Calculated properties

## Ti2SiGe3 (C2)
DFT-PBEsol results
computed bandgap: 0.00 eV

## IrAgCuAl₉ (P4mm)
DFT-PBEsol results
DOS near EF (about ±0.4 eV): 0.333 states/eV per atom

## TaVO₅ (Pmn2₁), (100) facet, 5.6 Å film
revPBE results
ionization potential: 6.01 eV

## fluorite-type NiSi₂, (111) facet, 9.3 Å film
DFT (LDA) results
DOS near EF (about ±0.2 eV): 0.349 states/eV per atom